Co₃NiSi₆V₂ (R3m); DFT (PBEsol); volume: 12.9 Å³ per atom
Hg₅MgTe₆ (P3m1), uniaxially strained by +1.5% along [112̄0]; M06-SX; computed smallest direct gap: 0.364 eV
Ag₂Au₂Ga (P4/mbm); TASK; density of states within about 0.2 eV of the Fermi level: 0.277 states/eV per atom
RbAgC2 (P42/mmc); PET-MAD-S 1.6 (machine-learned potential); bulk modulus: 26 GPa
Al₂Ba₂O₅ (P4/mmm), at a pressure of 10 GPa; DFT (PBEsol); volume: 12.5 Å³ per atom
Co₂Ti₅ (C2/c), +2% strain along [010], no Poisson relaxation; HSE12s; computed band gap: 0.00 eV
Hf4NbC4 (I4/m), -2% biaxial strain in the (001) plane; r2SCAN meta-GGA; computed band gap: 0.00 eV
chromium diantimonide (Pnn2); DFT (PBEsol); lattice constant a: 5.946 Å; lattice constant b: 6.802 Å; lattice constant c: 3.252 Å; density: 7.460 g/cm³; mean distance to the nearest neighbour: 2.653 Å; shortest distance from Cr to its first shell of neighbours: 2.653 Å [measured: CrSb2 (loellingite, Pnnm): density 7.24 g/cm³]
Co₃Ge₄Ni₄Pd (P3m1); r2SCAN meta-GGA (remark: doubtful: the cells may be in different spin or electronic states, so their differences needn't come from the stated change); energy of formation: -0.09 eV per atom
V2MoSi2 (P4/mbm); BEEF-vdW; energy of formation: -0.43 eV per atom
MgIn7 (Fm-3m); r2SCAN meta-GGA; lattice constant a: 9.315 Å; density: 6.805 g/cm³; mean distance to the nearest neighbour: 3.293 Å
AlCuMoNi (P4mm), (100) plane strained biaxially by +1%; DFT (PBEsol); volume: 12.7 Å³ per atom
Cu₅Ir (P4/mmm); BEEF-vdW; density of states within about 0.2 eV of the Fermi level: 0.665 states/eV per atom
strontium magnesium fluoride (I4₁/a); SOGGA (remark: doubtful: it includes the strain energy of another functional's geometry); energy of formation: -3.64 eV per atom
Ti2N2S (Cmc21), +2% uniaxial strain along [001], other dimensions held; GW (G0W0@r2SCAN) (remark: doubtful: the step to a band edge, which was taken from another method's bands, may not hold here); computed band gap: 2.65 eV
WTa3Te8 (P-6m2); DFT-LDA; density of states within about 0.4 eV of the Fermi level: 0.599 states/eV per atom